## GeS4Sb2 [R3m, #160], neutral S vacancy (site 2 of 4), 28-atom cell
DFT (LDA) results
theoretical widest gap in the density of states around EF: 0.206 eV
theoretical HOMO-LUMO gap: 0.206 eV

## W2Mo2SSe7 [P3m1], V substituting for W (site 2 of 2), 1 in 6
PBE+D3(BJ) results
remark: doubtful: the moment doesn't fit the electron count, so bands are partly filled on this k-mesh
total spin moment ms of the cell: 0.506 Bohr magnetons
maximum atom-resolved spin moment: 0.225 Bohr magnetons

## N2SiZn [P3m1, #156]
DFT-PBE results
wavenumber of the lowest-lying optical phonon at the Brillouin zone centre (negative if imaginary): 164.2 cm^-1

## GeO8Si3 [Immm, #71], Sb at the Ge position, 1 in 4
DFT (LDA) results
substitution energy E_sub: 5.30 eV

## BaCaZr2O6 [Fm-3m]
MACE-MPA-0+D3(BJ) (machine-learned potential) results
VRH shear modulus G: 87.33 GPa
VRH Young's modulus: 222.0 GPa
maximum zone-centre vibrational frequency of the computational cell: 818.0 cm^-1
Poisson's ratio (Voigt–Reuss–Hill average): 0.271
polycrystalline P-wave velocity: 7.346 km/s
polycrystalline transverse sound velocity: 4.116 km/s

## As2MnO6 [P-31m, #162], neutral As vacancy, 27-atom cell
DFT-r2SCAN results
theoretical widest gap in the density of states around EF: 0.404 eV
theoretical HOMO-LUMO gap: 0.000 eV

## Cd3S2Se [Imm2, #44], As at the S position, 1 in 10
DFT-PBEsol results
remark: doubtful: it relaxed to a cell whose proportions differ from the given one's by over 8%
substitution energy E_sub: 2.29 eV

## Si4TaTi [P21/m, #11]
MS2 results
electronic density of states near the Fermi level (within about 0.4 eV): 0.393 states/eV per atom

## PrAu2Al2 [P4/nmm], (100) surface, 4.4 Å film
DFT-PBEsol results
spin polarization near EF: 65.83 %
maximum atom-resolved spin moment: 2.176 Bohr magnetons

## lonsdaleite (C) [P63/mmc, #194], neutral interstitial F atom, 72-atom cell, from the pure elements
SevenNet-l3i5 (machine-learned potential) results
ΔEf: 9.11 eV

## AlAsGaSb [Pmm2, #25], neutral As antisite on the Ga site, 32-atom cell
HSE06@PBE results
theoretical widest gap in the density of states around EF: 0.557 eV
theoretical HOMO-LUMO gap: 0.557 eV

## Li4In2GaAs [C2/m]
PBE+D3(BJ) results
electronic density of states near the Fermi level (within about 0.4 eV): 0.289 states/eV per atom